DFT results

At the r²SCAN level, Sc2B2Se (R-3m) shows a cell volume per atom of 14 Å³/atom.